| formula | space group | case | method | remark | result |
|---|---|---|---|---|---|
| layered hexagonal (held flat) ZnO with Cd on 8.33% of the cation sites | - | stress-free, one quasi-random Zn44Cd4O48 cell | DFT (LDA) | not checked against measurements | energy above the wurtzite phase 119.8 meV per formula unit |
| a regular Si-Si bond with added H near the interface of nitrided SiO2 on Si(001) | - | 1.2 Å into the Si from interface 1 | TASK | one site in one model; shallow levels aren't counted | stable charge state at the Si VBM 1 e; most stable charge state for a Fermi level at the Si conduction-band edge -1 e |
| amorphous oxide of Ga and Zn in the atomic ratio 5:1 | - | O atom (bonded to 2 Ga and 1 Zn; 3.67 Å from the defect) at an O vacancy (charge 0; the missing O was bonded to 3 Ga; nearest metals Ga at 1.5 Å, Ga at 1.6 Å, Ga at 2.2 Å, Ga at 3.4 Å and Ga at 3.7 Å) | DFT-r2SCAN | not checked against measurements; a learned potential made the glass; with the core hole its sign may differ | O 1s binding energy shift without final-state effects, relative to the O average in the defect-free film 0.39 eV; initial-state O 1s core-level shift (CLS) from the same atom's binding energy in the pristine structure 0.22 eV |
| gas-phase ion-pair formation e⁻ + Mo(NtBu)2(NMe2) → Mo(NtBu)(NMe2)⁻ + NtBu⁺ (rearranged) + e⁻ | - | - | B2GP-PLYP-D3(BJ)//ωB97X-D3(BJ) | not checked against measurements; spin-contaminated | thermodynamic energy threshold E_thr at 0 K 10.53 eV |
| Cd-doped Σ9 (221)[1-10] symmetric tilt grain boundary of fcc Al | - | X_Al substitutional at the GB, distance to GB plane 2.5 Å, one X atom per 0.96 nm² | DFT-r2SCAN | this method missed its lab check | segregation energy relative to a substitutional site in bulk Al (negative = favorable segregation) -0.19 eV |
| amorphous InGaZnO4 with 6.9 OH per nm² | - | surface O atom (bonded to Ga and In, and to In of the adsorbate; 0.5 Å below the adsorbate-free surface's top heavy atom) beside the adsorbed product of the step O-In(acac)2* + H2O → O-In(OH)(acac)* + Hacac (earlier: In(acac)3 binds at O-H and loses acac as Hacac), coverage 0.86 per nm² | r²SCAN on r²SCAN+rVV10 geometries | one small patch, and a learned potential made the glass; the surface is metastable, as it has a lower form; the product may have lower forms | Bader atomic charge q(O) in the electronic ground state -1.25 e; Bader charge on O in the core-hole state, including the charge of the hole -0.77 e |
| gaseous tris(dimethylamido)(isopropyl)tin (Sn(iPr)(NMe2)3) | - | Sn atom (bonded to 3 N and C), free molecule | PBEsol ΔSCF on r²SCAN+rVV10 geometries | - | core-level Sn 3d5/2 binding-energy shift (relative to Sn bonded to 4 C in gaseous SnMe4) -0.06 eV |
| free-standing (001) slab of polar orthorhombic (Pca21) ZrO2 with 8 cation layers | - | P_s along c, 1 × (F⁻ adsorbed on the + face, F replacing O on the − face) per cell of area 27 Å² | LDA on r²SCAN+rVV10 geometries | not checked against measurements | surface energy σ (mean of both faces, relative to the crystal and free HF and H2O at 0 K) 1.11 J m-2; formation energy relative to bulk monoclinic P21/c and gas-phase HF and H2O at 0 K 270.4 meV per cation; polymorph energy of the bulk from which the slab was cut, measured from the monoclinic (P21/c) bulk 40.1 meV per cation; vacuum level offset ΔE_vac (positive polar face minus negative polar face) -0.91 eV |
| amorphous Al2O3 with 7.2 OH per nm² | - | reaction [C5H7O2]* + Mo(CO)6 → [C5H7O2]Mo(CO)5* + CO at a full inhibitor layer of acetylacetone (enol) (bound by Hacac + OH* → C5H7O2* + H2O; 3.6 per nm²), 1.11 nm² cell | rev-vdW-DF2//r²SCAN+rVV10 | not checked against measurements; one patch of a glass that a learned potential made; the slab has a lower form | transition-state energy relative to the separated reactants 0.86 eV; transition-state energy relative to the adsorbed state 1.23 eV; energy change of reaction from isolated reactants to adsorbed products 0.53 eV; ΔE_rxn (separated reactants → separated products) 0.54 eV |
| amorphous HfO2 with 6.7 OH/nm² | - | reaction OH* + nPrCOOH → C4H7O2* + H2O (nPrCOOH = butanoic acid), in-plane cell area 1.19 nm², pressure of the gas 10 Pa | transition-state theory on r²SCAN+rVV10 | this method missed its lab check on sticking probabilities; an upper limit; no saddle was found; one patch of a glass that a learned potential made; other bonds change too; with estimated vibrations | log10 of the site-normalised net rate (s⁻¹) at 150 °C, parallel reactions not considered 4.4; log10 of the site-normalised net rate (s⁻¹) at 250 °C, parallel reactions not considered 4.4; log10 of the site-normalised net rate (s⁻¹) at 350 °C, parallel reactions not considered 4.3; log10 of the site-normalised net rate (s⁻¹) at 450 °C, parallel reactions not considered 4.3 |
| elementary step SiF(CH3)2* + * → SiFCH3* + CH3* on Mo(110) | - | - | r²SCAN+rVV10//rev-vdW-DF2 | not checked against measurements | ΔE_rxn (species adsorbed separately) -0.31 eV |
| bare (111) face of Cu | - | one impact of a neutral 25 eV F atom, impact along the surface normal, target point offset 0.1 Å from the highest Cu, initial lateral distances 0.10 Å to top Cu and 1.36 Å to subsurface Cu (2.1 Å deep), substrate temperature 0 K, at the time of maximum force on the incident particle | r²SCAN+rVV10 on r²SCAN geometries | not checked against measurements; the pseudopotentials make the closest collision's repulsion too low; one trajectory, not a mean | E_pot relative to the resting slab plus the isolated projectile 18.60 eV |
| wurtzite gallium nitride | No. 186 | As_{N}-As_{N} associate, charge 0, atom: As with 4 Ga at 2.24 to 2.27 Å, part of the defect | HSE06 ΔSCF on r²SCAN geometries | such values missed their lab check | As 3d core-level binding energy shift relative to substitutional As on the Ga site in charge state +2 -5.17 eV |
| H-free a-SiO_xC_y with 9 at.% C (cell composition Si42C10O64) | - | reaction Si-C + HF → Si-F + H-C of one molecule with one Si-C bond, for cleavage of one typical Si–C bond of length 1.89 Å, Si center bound to 2 O and 2 C, departing C bound to 4 Si, angles at C of 84°, 103° and 112° to the bond | r²SCAN on r²SCAN+rVV10 geometries | the same calculation in r2SCAN+rVV10 missed its lab check on reaction energies; the glass is a bond-switching model | ΔE_r with respect to the isolated gas molecule and the empty glass host (exothermic if < 0) -0.31 eV |
| unmodified gold (111) | - | ordered monolayer of the thiol C4H10S (R-SH → RS* + ½ H2, R = butyl), 3.92 × 10¹⁴ molecules/cm², 2 per cell | optB88-vdW on rev-vdW-DF2 geometries | this kind of calculation missed its lab check; without the metal adatoms that real thiolates bind; such changes were mostly too negative; noisy by about 0.05 eV; without the herringbone reconstruction | WF shift vs. uncoated substrate -1.27 eV |
| gas-phase reaction [Mg(CF3)2]2 → 2 Mg(CF3)2 | - | - | ωB97M-V//PBE0-D3(BJ) | not checked against measurements; a species has a lower, rearranged form | dissociation enthalpy at 298 K 192.4 kJ/mol; ΔG_rxn at 298 K and 1 bar 136 kJ/mol; ΔG_rxn at 500 K and 1 bar 98 kJ/mol; ΔG_rxn at 700 K and 1 bar 62 kJ/mol |
| Si-N bond breaking by HF2⁻ (aqueous, SiO_xN_y cluster model Si(OSiH3)(NH2)2-NHSiH3) | - | extra explicit waters: 3, etchant: 1 M, mechanism: associative | ωB97M-V/C-PCM//B3LYP-D4 | this method missed its lab check; the change with temperature is unreliable; probably overstates the barrier, as another protonated group would leave first; ωB97M-V's Si-N barriers are far below those from measured etch rates | log10(k_Eyring/s⁻¹) per bond at 80 °C with 1 mol/L etchant 0.5 |
| Si(001)-(2×1):H surface, apart from the reacting sites | - | reaction GeH4(g) → GeH3* + H* (dissociative adsorption) at the two atoms of one dimer (bare Si and bare Si), lateral cell area of 2.36 nm² | transition-state theory on HSE06-D3(BJ)//r²SCAN+rVV10 with a ωB97M-V cluster correction | r2SCAN+rVV10 missed its lab check on barriers | log10 k (s⁻¹) for barrier crossing from the adsorbed state, 800 °C 10.2; log10 k (s⁻¹) for barrier crossing from the adsorbed state, 1000 °C 10.5 |
| gaseous Zr(OtBu) | - | name: (tert-butoxo)zirconium | B2GP-PLYP-D3(BJ)//ωB97X-D3(BJ) | spin-contaminated | ΔE_elec (quartet − doublet) 0.47 eV |
| carbon ingress at the (110) face of tungsten | - | 1.8 × 10¹⁴ C atoms/cm², from the preferred adsorption site to the preferred site up to 2.15 Å below the surface | RPBE + harmonic transition-state theory on rescaled rev-vdW-DF2 geometries and vibrations | - | log₁₀(k/s⁻¹) at 200 °C -11.5; log₁₀(k/s⁻¹) at 300 °C -7.3; log₁₀(k/s⁻¹) at 400 °C -4.3 |
| interstitial H in amorphous In-Ga-Zn oxide (In:Ga:Zn = 2:1:2) | - | 161-atom sample no. 2, Fermi level at the conduction band minimum, against ½H2 | DFT-r2SCAN | a learned potential made the glass; not checked against measurements; includes a lasting rearrangement of the glass | formation energy of a hydroxyl with two nearby trapped electrons at the most stable site in charge state -1 0.57 eV |
| the fourth intermediate in the aqueous cleavage of the Si-O bond of SiF3-OB(OH)2 (a cluster model of borosilicate glass) by H3PO4 | - | 3 further explicit waters, etchant at 1 mol/L, associative path; at this point: adduct | B3LYP-D4/C-PCM | - | interatomic distance r(Si-O) for the bond to the departing group 2.097 Å |
| P in place of one Ru atom 4.3 Å below the Al-terminated RuAl(100) surface | - | - | BEEF-vdW on rescaled rev-vdW-DF2 geometries | the same calculation in rev-vdW-DF2 missed its lab check on pure metals | P-on-Ru defect formation energy E_f (chemical potentials: gas-phase PH3 − 3/2 H2 for P, elemental solid for Ru) 0.95 eV |
| Si–C bond cleavage by aqueous HF2⁻ in the low-k organosilicate cluster model Si(OSiH3)(OH)2-CH3 | - | associative alternative to the lowest reaction path identified, at 1 M etchant with 3 more explicit waters | PBE0-D3(BJ)/SMD//B3LYP-D4 | this method missed its lab check | Gibbs energy of activation at 25 °C taken as the largest increase from the reactants or any preceding minimum 164.7 kJ/mol |